Calculated properties

Zr2VFe3 (P63/mmc) by r²SCAN => mean atomic volume 15 Å^3/atom
MgRuSc (Cmcm, No. 63) by r²SCAN => average imaginary part of the interband relative permittivity (800–2500 nm) 29
K2CePu2S6 (C2/m) by r²SCAN+rVV10 => shortest Pu–S bond length 2.75 Å, shortest Ce–S bond length 2.78 Å, shortest K–S bond length 3.20 Å
Co2Ni4Ga2C (P4/mmm) by r²SCAN => bulk modulus K 205 GPa
AlAs2Ti6 (P-62m, No. 189) by r²SCAN => computed E_g 0.0 eV
ORhZr3 (Cmcm, No. 63) by r²SCAN => 450 nm reflectance 49 %, 550 nm reflectance 53 %, 633 nm reflectance 55 %, 650 nm reflectance 55 %
C10H9ClCuN2O5 (C2/m) by r²SCAN+rVV10 => separation of the two highest valence bands in the VBM spin channel 0.22 eV, magnitude of the VBM offset between spin channels 0.82 eV
Cl10CoW2 (Cc, No. 9) by r²SCAN+U+rVV10 => in-plane hole effective mass 6.1 m0, valence band DOS mass 6.2 m0, effective DOS N_v (T = 300 K) 3.9e+20 per cm³, separation of the two highest valence bands in the VBM spin channel 0.00 eV, magnitude of the VBM offset between spin channels 0.91 eV